Simulation summary

Within r²SCAN, LaPd<sub>3</sub>Pt<sub>2</sub> (221) in Cmmm is found to have a surface energy of 1.53 J/m2. C2H6N4S2 in C2/c was studied in r2SCAN+rVV10, where its bulk modulus equals 16 GPa. Within r2SCAN+U, Sr15Ni16CrO48 in P1 is found to have a formation energy of -1.81 eV/atom. Within the study of a defect (r2SCAN+rVV10, against HSE06's band edges), a Mn-for-Sn substitution in MgCdSn<sub>2</sub>As<sub>4</sub> in I-4 is found to have a defect's formation energy in mid-gap, under the growth that favours it of 1.45 eV and a defect's formation energy in mid-gap on its cheapest site, under the growth that favours it of 1.43 eV. ZnBe2Te3 in Imm2 was studied in HSE06, where its formation energy equals -0.53 eV/atom. Within PBEsol, TiBe in Pm-3m is found to have a bulk modulus of 132 GPa. ZrTe<sub>4</sub> (100) in P4/mcc (slab: large) was studied in the study of adsorption in BEEF-vdW (on RPBE's structures), where its spread of the adsorption energy of S over BEEF-vdW's ensemble equals 0.12 eV. In the lab, BaGa2GeS6 (trigonal, R3) shows a band gap of 3.23 eV. BGGS (BaGa<sub>2</sub>GeS<sub>6</sub>) in P1 was studied in DD-RSH-CAM with spin-orbit coupling, where its calculated band gap equals 4.46 eV.